DFT results

formula; space group; case; method; remark; result
Hf2NbCr2C5; R3m; -; MGGAC; -; "DOS within ~0.4 eV of E_F 0.267 states/eV per atom; near-E_F spin polarization 37.98 %; largest local magnetic moment (spin contribution) 2.393 μ_B"
TiIrO4; Pmn21; neutral iridium monovacancy (V_{Ir}), simulation box of 48 atoms; r2SCAN meta-GGA; doubtful: the average over energy may be far from the value at the Fermi level itself, and can even change the other way; DOS within ~0.4 eV of E_F 0.323 states/eV per atom
TaWMo2P4; P3m1; antimony at the phosphorus position (Sb_{P}) (next to 3 Mo and 3 Ta), site fraction 1/16; r²SCAN+SOC; -; DOS within ~0.4 eV of E_F 0.398 states/eV per atom
BaPt3Cu2; P6/mmm; neutral copper on the platinum site (Cu_{Pt}), simulation box of 36 atoms; HSE06 hybrid DFT; -; DOS within ~0.4 eV of E_F 0.233 states/eV per atom
Sc5Ru4Rh; P4/mmm; zirconium at the scandium position (Zr_{Sc}) (site 2 of 3), site fraction 1/20; DFT (PBEsol); -; DOS within ~0.4 eV of E_F 0.746 states/eV per atom
Zr7CN6; C2/m; neutral nitrogen monovacancy (V_{N}) (site 2 of 3), simulation box of 42 atoms; DFT (PBEsol); -; DOS within ~0.4 eV of E_F 0.312 states/eV per atom
Pt5PdSe12; C2/m; arsenic at the selenium position (As_{Se}) (site 4 of 4), site fraction 1/24; TASK; -; DOS within ~0.4 eV of E_F 0.144 states/eV per atom
Sr2ZrAlO6; I4/mmm; -; HSE06 hybrid DFT; -; DOS within ~0.4 eV of E_F 0.364 states/eV per atom
Nb4WAl; C2/m; -; HSE06 hybrid DFT; -; DOS within ~0.4 eV of E_F 0.732 states/eV per atom
Sn2S3Te; P3m1; -; TM; -; DOS within ~0.4 eV of E_F 0.214 states/eV per atom
Zr2Ti4MoN7; P-1; neutral nitrogen monovacancy (V_{N}) (next to 2 Mo and 4 Ti), simulation box of 42 atoms; r²SCAN+D3(BJ); -; DOS within ~0.4 eV of E_F 0.345 states/eV per atom
Sc8C2O; C2/m; -; DFT-LDA; -; DOS within ~0.4 eV of E_F 1.084 states/eV per atom
Mg4Sc5Au; P4/mmm; -; WC; -; DOS within ~0.4 eV of E_F 1.078 states/eV per atom
ScZr6N8; Fm-3m; neutral nitrogen self-interstitial (N_{i}), simulation box of 30 atoms; HSE06 hybrid DFT; -; DOS within ~0.4 eV of E_F 0.148 states/eV per atom
Sr3Ta2TiO9; P-3m1; -; DFT (PBEsol); -; DOS within ~0.4 eV of E_F 0.224 states/eV per atom
Ag4Al5; C2/m; neutral aluminum monovacancy (V_{Al}) (next to 6 Ag and 6 Al), simulation box of 27 atoms; DFT (PBEsol); -; DOS within ~0.4 eV of E_F 0.280 states/eV per atom